First-principles data

| Crystal | Space group | lab value | Method | Result |
|---|---|---|---|---|
| Na2GeWO6 | No. 148 | - | r²SCAN | density 6.30 g/cm³; energy above competing phases 57 meV/atom; cohesive energy 5.23 eV/atom |
| KTaSe3 | No. 186 | - | r²SCAN | density 5.28 g/cm³; energy above competing phases -47 meV/atom; states at Fermi level 0.077 per eV per atom |
| Ac2Ti3O9 | No. 65 | - | r²SCAN | density 6.80 g/cm³; energy above competing phases 24 meV/atom; cohesive energy 6.89 eV/atom |
| YPt4Ga | No. 187 | - | r²SCAN | density 14.45 g/cm³; cohesive energy 5.75 eV/atom; states at Fermi level 0.50 per eV per atom |
| CaMn2P2 | I4/mmm | - | r²SCAN | density 3.85 g/cm³; cohesive energy 3.98 eV/atom |
| Ta9B4C7 | No. 166 | - | r²SCAN | density 13.87 g/cm³; energy above competing phases 17 meV/atom; cohesive energy 8.17 eV/atom; states at Fermi level 0.24 per eV per atom |
| Ba2HfO4 | No. 139 | - | PBE | density 7.21 g/cm³; energy above competing phases -10 meV/atom; cohesive energy 6.36 eV/atom |
| AgBi2O2I3 | No. 139 | - | r2SCAN+rVV10 | density 7.62 g/cm³; energy above competing phases 31 meV/atom; cohesive energy 3.15 eV/atom; states at Fermi level 0.07 per eV per atom |
| RbCdBr3 | I4/mcm | RbCdBr3 (NH4CdCl3 type, Pnma): density = 4.68 g/cm³ | r²SCAN | density 4.46 g/cm³; energy above competing phases 28 meV/atom; cohesive energy 2.60 eV/atom |
| PbF3 | No. 148 | - | PBE | density 4.87 g/cm³; energy above competing phases -56 meV/atom; cohesive energy 3.72 eV/atom |
| FeSb2 | No. 58 | density = 8.27 g/cm³ (marcasite, from X-ray cell) | r²SCAN | density 7.84 g/cm³ |
| Cs3FeS5 | No. 15 | - | r2SCAN+rVV10 | density 3.36 g/cm³; energy above competing phases 48 meV/atom; cohesive energy 3.52 eV/atom |